Simulation summary

crystal; symmetry; case; functional; remark; result
α-cristobalite SiO2(101) slab bearing 4.9 single silanols (≡Si-OH) per square nanometer of surface; -; band of the O-H stretch of hydrogen-bonded OH bonded to Si (one mode per cell) at the reacting site after the step Zr-O-H* + Hf(NMe2)4 → Zr-O-Hf(NMe2)3* + HNMe2 (earlier: ZrCl4 binds at O-H and loses Cl as HCl, then H2O replaces the grafted group's Cl with OH, releasing HCl (three times)), in-plane cell area of 1.6 nm²; r²SCAN+rVV10; "such values missed their lab check in r2SCAN+rVV10; the product may have lower forms"; "harmonic vibrational frequency 2192 1/cm; harmonic frequency with H replaced by D 1628 1/cm"
AlN(10-10) slab with a single H adsorbed on every top-layer N and a single NH2 on every top-layer Al; -; band of the rock of NH2 bonded to Al and Mo (one mode per cell) at the reacting site after the step N-H* + MoO2Cl2 → N-MoO2Cl* + HCl, in-plane cell area of 0.9 nm²; rev-vdW-DF2; "the product may have lower forms; less sure, as it couples to atoms that were held"; harmonic vibrational frequency 599 1/cm
orthorhombic HfO2; Pca21; defect pair of N at the O position and Sc at the Hf position, charge +2, at a 3-fold site of O, C1 symmetry, local vibrational mode: the only one; HSE06 at r²SCAN's lattice; its lab check passed, but had no case like this; harmonic frequency 992 1/cm
amorphous InGaZnO4 with 6.9 OH/nm²; -; band of the O-H stretch of hydrogen-bonded OH bonded to Hf and In (one mode per cell) at the reacting site before the step O-H* + O-HfCl3* → (O)2HfCl2* + HCl (earlier: HfCl4 binds at O-H and loses Cl as HCl), in-plane cell area of 1.2 nm²; r²SCAN+rVV10; "such values missed their lab check in r2SCAN+rVV10; one small patch, and a learned potential made the glass"; "harmonic vibrational frequency 3003 1/cm; harmonic frequency with H replaced by D 2190 1/cm"
Si (001) (2×1 phase, H-capped elsewhere); -; band of the umbrella of GeH3 bonded to Si (one mode per cell) at the reacting site after the step Ge2H6(g) → GeH3* + GeH3* (at the two atoms of one dimer (bare Si and bare Sn)), in-plane cell area of 2.4 nm²; rev-vdW-DF2; the product may have lower forms; harmonic vibrational frequency 756 1/cm
monoclinic ZrO2; -; defect pair of Ca at the Zr position and Si at the Zr position, charge -2, C1 symmetry, local vibrational mode: the 2nd highest of 3; PBEsol at r²SCAN's lattice; its lab check passed, but had no case like this; harmonic frequency 842 1/cm
NH2/NH-terminated β-Si3N4(0001) (6.0 NH2 nm⁻², 6.0 NH nm⁻²); -; band of the Si-N stretch of NH2 bonded to Si (3 modes per cell) at the reacting site before the step N-H* + Si(nPr)Cl3 → N-Si(nPr)Cl2* + HCl, in-plane cell area of 1.5 nm²; PBEsol; such values missed their lab check in r2SCAN+rVV10; intensity-weighted harmonic frequency ΣI_iω_i/ΣI_i 818 1/cm
clean Mo(110); -; "band of the rock of CH3 bonded to N (mixed with the antisymmetric N-C stretch of CH3 bonded to N; the 4th highest in wavenumber of 4 such; one mode per cell) at the reacting site before the step NMe2* + H* → HNMe2 (earlier: HNMe2 dissociates at a bond to H), in-plane cell area of 1.1 nm²"; PBEsol; such values missed their lab check in r2SCAN+rVV10; harmonic vibrational frequency 992 1/cm
amorphous Al2O3 with 7.2 OH/nm²; -; "band of the O-H stretch of hydrogen-bonded OH bonded to two Al (the higher in wavenumber of 2 such; one mode per cell) at the reacting site after the step O-H* + HfCl4 → O-HfCl3* + HCl, in-plane cell area of 1.1 nm²"; PBEsol; "such values missed their lab check in r2SCAN+rVV10; one small patch, and a learned potential made the glass; other bonds also changed, which the equation doesn't show; the product may have lower forms"; harmonic vibrational frequency 3231 1/cm
wurtzite GaN; -; defect pair of P at the N position and a Ga interstitial, charge +1, C1 symmetry, local vibrational mode: the 2nd highest of 4 found about its light atoms, in a phonon gap; r2SCAN; its lab check passed, but had no case like this; harmonic frequency 422 1/cm
clean Ru(0001); -; band of the antisymmetric C-H stretch of CH3 bonded to O (2 modes per cell) at the reacting site before the step OMe* → H2C=O* + H* (earlier: OMe is adsorbed alone), in-plane cell area of 1.0 nm²; r²SCAN+rVV10; such values missed their lab check in r2SCAN+rVV10; "intensity-weighted harmonic frequency ΣI_iω_i/ΣI_i 3096 1/cm; anharmonic wavenumber estimated from a Morse potential 2964 1/cm; harmonic frequency with H replaced by D 2298 1/cm"
4H-SiC; -; defect pair of P at the C position and antisite Si on the C sublattice, 4H polytype, charge +1, Cs symmetry, local vibrational mode: the 3rd highest of 3, mainly a stretch of Si-Si, in a phonon gap; r2SCAN; its lab check passed, but had no case like this; "harmonic frequency 658 1/cm; harmonic wavenumber for ²⁸Si → ³⁰Si isotopic substitution at the Si atom of the defect 650 1/cm; harmonic wavenumber with ³⁰Si in place of ²⁸Si at one Si 2.15 Å from the defect's Si 652 1/cm"
zinc blende InP; -; defect pair of Si at the In position and an In vacancy, charge -1, C1 symmetry, local vibrational mode: the 2nd highest of 7; PBEsol at r²SCAN's lattice; -; ω_harm (64-site cell, 1 k-point) 389 1/cm
clean Rh(111); -; "band of the umbrella of CH3 bonded to C (mixed with the antisymmetric deformation of CH3 bonded to C; one mode per cell) at the reacting site before the step Et* + H* → C2H6 (earlier: C2H6 dissociates at a bond to H), in-plane cell area of 1.0 nm²"; rev-vdW-DF2; such values missed their lab check in r2SCAN+rVV10; harmonic vibrational frequency 1361 1/cm
cubic Y2O3; Ia-3; Ge on Y's site next to Si on Y's site, charge -2, C1 symmetry, local vibrational mode: the highest of 3, mainly a stretch of O-Si; HSE06 at r²SCAN's lattice; its lab check passed, but had no case like this; harmonic frequency 868 1/cm
clean W(110); -; "band of the symmetric W-C stretch of C bonded to Mo, O and three W (mixed with the skeletal bend at C bonded to Mo, O and three W; the lower in wavenumber of 2 such; one mode per cell) at the reacting site after the step Mo(CO)6 → Mo(CO)5* + CO*, in-plane cell area of 1.1 nm²"; PBEsol; "such values missed their lab check in r2SCAN+rVV10; the product may have lower forms"; harmonic vibrational frequency 541 1/cm